DFT results

* HfF₄ (100) surface, reaction Hf* + F* + CH4(g) → Hf(CH3)* + HF(g) at a top Hf atom (originally bonded to 6 F), 1.52 nm² cell: r2SCAN+rVV10 (remark: not checked against measurements) ΔE_uptake of the ligand 2.35 eV
* single gas-phase pair of neutral Na and Ta atoms, lowest electronic state found, classical scattering by the repulsive part of the potential, Na striking Ta at rest, by laboratory energy: scalar-relativistic r2SCAN (remark: not checked against measurements) cross-section for nuclear stopping at an energy of 113 eV 81.1 eV Å², cross-section for nuclear stopping at an energy of 338 eV 141 eV Å², cross-section for nuclear stopping at an energy of 1127 eV 243 eV Å², cross-section for nuclear stopping at an energy of 3381 eV 366 eV Å²
* bare AlN(112̄0) surface, reaction SiH4(g) → SiH3* + H* (dissociative adsorption; SiH3 goes to the N atom and H to the Al atom) at two bonded surface atoms (bare Al and bare N), 1.07 nm² cell: transition-state theory on r2SCAN+rVV10 (remark: this method missed its lab check on barriers) log10 of the reaction rate per free site in s⁻¹ from the gas at 1 Torr and 1100 °C 4.6, log10 of the reaction rate per free site in s⁻¹ from the gas at 1 Torr and 1350 °C 4.3, log10 of the reaction rate per free site in s⁻¹ from the gas at 1 Torr and 1600 °C 4.1, common logarithm of the rate constant in s⁻¹ for the adsorbed reactant to cross the barrier at 1100 °C 12.5, common logarithm of the rate constant in s⁻¹ for the adsorbed reactant to cross the barrier at 1350 °C 12.5, common logarithm of the rate constant in s⁻¹ for the adsorbed reactant to cross the barrier at 1600 °C 12.5
* amorphous In-Ga oxide (In:Ga = 2:1), In atom (with a share of the trapped electrons; neighbours O at 2.15, 2.23, 2.24, 2.27 and 2.31 Å; nearest metal In at 2.79 Å; 1.99 Å from the defect) at an O vacancy (charge 0; the missing O was bonded to 3 In and 1 Ga; nearest metals In at 1.7 Å, In at 2.0 Å, Ga at 2.2 Å, In at 2.7 Å and Ga at 3.3 Å): DFT (r2SCAN) (remark: such values missed their lab check, which had only other elements; a learned potential made the glass; includes a lasting rearrangement of the glass) ¹¹⁵In quadrupolar coupling constant C_Q -120 MHz, η_Q 0.51